DFT results

phosphorus at the (10-11)[1-210] symmetric tilt grain boundary in hcp ruthenium, one solute atom per 0.66 nm² | DFT (PBEsol) (remark: the same calculation in r2SCAN missed its lab check) | minimum segregation energy over all sites, relative to a substitutional site in bulk Ru (negative if bound): -1.13 eV